{"compound": "formation of MoNCl2* and Cl* from MoNCl3* on the Mo/N-terminated β-Mo2N(001) slab", "method": "RPBE//rev-vdW-DF2", "activation energy (E_a) relative to the adsorbed reactant state [eV]": 0.18}
{"compound": "the reaction CH3CH2CH2CH2* → CH3CH2CH2CH* + H* on Al/Ni-terminated NiAl(110)", "method": "rev-vdW-DF2", "remark": "this method missed its lab check", "activation energy (E_a) relative to the adsorbed reactant state [eV]": 0.76}
{"compound": "reaction Ru(EtCp)(dmpd)* → Ru(cyclo[C(CHCH3)CHCHCHCH])(dmpd)* + H* on Ru(0001) precovered with 5.0 H per nm²", "system": "1.59 nm² cell, dmpd: 2,4-dimethylpentadienyl", "method": "RPBE//rev-vdW-DF2", "remark": "the search may have missed a lower arrangement of the layer; the reactant is unbound in this method, so this means little", "activation energy (E_a) relative to the adsorbed reactant state [eV]": 0.69}
{"compound": "the reaction SiF2I* → SiF2* + I* on Si-terminated CoSi2(111)", "method": "RPBE//rev-vdW-DF2", "activation energy (E_a) relative to the adsorbed reactant state [eV]": 0.10}
{"compound": "*AlFI → *AlF + *I on the Al/Ir-terminated IrAl(110) facet", "method": "rev-vdW-DF2", "remark": "this method missed its lab check; DFT didn't follow the whole path", "activation energy (E_a) relative to the adsorbed reactant state [eV]": 0.15}
{"compound": "SiH2OC(CH3)(CHC(CH3)(O))_ad → acac_ad + SiH2_ad on RhSi(011) (MnP prototype, Si termination, b < a < c)", "system": "acac: acetylacetonate", "method": "RPBE//rev-vdW-DF2", "activation energy (E_a) relative to the adsorbed reactant state [eV]": 0.94}
{"compound": "*HCO → *CO + *H on the Al/Sc-terminated Al3Sc(111) facet", "method": "optB88-vdW//rev-vdW-DF2", "remark": "the same calculation in rev-vdW-DF2 missed its lab check", "activation energy (E_a) relative to the adsorbed reactant state [eV]": 0.97}
{"compound": "reaction PF3(a) → PF2(a) + F(a) on IrSi(011), Si termination, b < a < c axis convention", "method": "optB88-vdW//rev-vdW-DF2", "remark": "the same calculation in rev-vdW-DF2 missed its lab check", "activation energy (E_a) relative to the adsorbed reactant state [eV]": 0.37, "transition-state energy referenced to the vapor-phase reactant [eV]": -0.89}
{"compound": "the reaction CHCHC* → CHC* + CH* on Rh(111) precovered with 4.0 N per nm²", "system": "1.01 nm² cell", "method": "RPBE//rev-vdW-DF2", "activation energy (E_a) relative to the adsorbed reactant state [eV]": 1.25, "reverse activation barrier from the separately adsorbed products [eV]": 0.97, "E_TS(covered) − E_TS(clean), both relative to the gas phase [eV]": 0.41}
{"compound": "SiF(CH3)3* → SiF(CH3)2* + CH3* on Ir(111)", "method": "rev-vdW-DF2", "remark": "this method missed its lab check", "activation energy (E_a) relative to the adsorbed reactant state [eV]": 1.02, "transition-state energy referenced to the vapor-phase reactant [eV]": 0.61}
{"compound": "reaction Mo(CH2CHCH2)Cp(CO)2* → Mo(CH2CHCH2)Cp(CO)* + CO* on Mo(321)", "method": "rev-vdW-DF2", "remark": "this method missed its lab check; the barrier may be far too high, as the path may not begin at the reactant's lowest pose", "activation energy (E_a) relative to the adsorbed reactant state [eV]": 1.58, "transition-state energy referenced to the vapor-phase reactant [eV]": -4.10}
{"compound": "reaction TaCpN* → TaN* + (Cp)* on N-terminated ε-TaN(10-11)", "method": "rev-vdW-DF2", "remark": "this method missed its lab check", "activation energy (E_a) relative to the adsorbed reactant state [eV]": 2.46}
{"compound": "W(C2H5)Cl4* → WCl4* + C2H5* on W(110)", "method": "r²SCAN+rVV10//rev-vdW-DF2", "remark": "the same calculation in rev-vdW-DF2 missed its lab check; only an estimate, as no saddle converged", "activation energy (E_a) relative to the adsorbed reactant state [eV]": 0.30}
{"compound": "*CNH2 → *CNH + *H on the Si/Ti-terminated Ti5Si3(0001) facet", "method": "optB88-vdW//rev-vdW-DF2", "remark": "the same calculation in rev-vdW-DF2 missed its lab check; the program warned about an electronic state; the barrier may be too low, as DFT didn't follow the whole path", "activation energy (E_a) relative to the adsorbed reactant state [eV]": 0.88}
{"compound": "surface reaction SiCl3F(ads) → SiCl2F(ads) + Cl(ads) on C49-TiSi2(021) with Si termination (lattice parameters a < c < b)", "method": "optB88-vdW//rev-vdW-DF2", "remark": "the same calculation in rev-vdW-DF2 missed its lab check; the saddle is mainly another motion than the bond's breaking", "activation energy (E_a) relative to the adsorbed reactant state [eV]": 0.54, "transition-state energy referenced to the vapor-phase reactant [eV]": 0.09}
{"compound": "SiCl2SiCl3* dissociation to SiCl3* and SiCl2* on the Si termination of ZrSi2(021) (c < a < b setting)", "method": "rev-vdW-DF2", "remark": "this method missed its lab check", "activation energy (E_a) relative to the adsorbed reactant state [eV]": 0.74}
{"compound": "the reaction Al(CH3CH(CH3)O)(N(CH3)2)* → Al(CH3CH(CH3)O)* + N(CH3)2* on Al-terminated Al3Ti(110)", "method": "rev-vdW-DF2", "remark": "this method missed its lab check", "activation energy (E_a) relative to the adsorbed reactant state [eV]": 1.12}
{"compound": "the reaction Al(Me-amd)(CH3)* → Al(CH3)* + Me-amd* on Cu(111)", "system": "Me-amd: N,N'-dimethylacetamidinate", "method": "rev-vdW-DF2", "remark": "this method missed its lab check", "activation energy (E_a) relative to the adsorbed reactant state [eV]": 1.05}
{"compound": "*PF2 → *PF + *F on the Ni/Si-terminated NiSi(111) facet", "method": "RPBE//rev-vdW-DF2", "remark": "the surface itself rearranges", "activation energy (E_a) relative to the adsorbed reactant state [eV]": 0.61}
{"compound": "reaction Cu(acac)2* → Cu(acac)* + acac* on Al-terminated θ-CuAl2(001) precovered with 5.5 C2H5 per nm²", "system": "1.83 nm² cell, acac: acetylacetonate", "method": "r²SCAN+rVV10//rev-vdW-DF2", "remark": "the same calculation in rev-vdW-DF2 missed its lab check on clean surfaces' barriers; the surface itself rearranges; it may split as it lands; the layer rearranges into a higher form than its reference, and a lower one may exist; getting through the layer probably has a higher barrier", "activation energy (E_a) relative to the adsorbed reactant state [eV]": 0.15}
{"compound": "reaction Ni(EtCp)* → Ni* + (EtCp)* on Ni-terminated δ-Ni2Si(100) (axes b < a < c)", "method": "r²SCAN+rVV10//rev-vdW-DF2", "remark": "the same calculation in rev-vdW-DF2 missed its lab check", "activation energy (E_a) relative to the adsorbed reactant state [eV]": 0.97}
{"compound": "*CH3C(CH3)N → *CH3C(CH2)N + *H on the Co/Si-terminated CoSi(100) facet", "method": "r²SCAN+rVV10//rev-vdW-DF2", "remark": "the same calculation in rev-vdW-DF2 missed its lab check; the slab's lower magnetic state isn't used", "activation energy (E_a) relative to the adsorbed reactant state [eV]": 1.07}
{"compound": "the reaction COH* → CO* + H* on Si-terminated Mo5Si3(110)", "method": "optB88-vdW//rev-vdW-DF2", "remark": "the same calculation in rev-vdW-DF2 missed its lab check", "activation energy (E_a) relative to the adsorbed reactant state [eV]": 1.05}
{"compound": "the reaction SiH3Br* → SiH2Br* + H* on Si-terminated hexagonal MoSi2(10-11)", "method": "optB88-vdW//rev-vdW-DF2", "remark": "the same calculation in rev-vdW-DF2 missed its lab check; the saddle is mainly another motion than the bond's breaking; further bonds break past the saddle", "activation energy (E_a) relative to the adsorbed reactant state [eV]": 0.25, "transition-state energy referenced to the vapor-phase reactant [eV]": -0.22}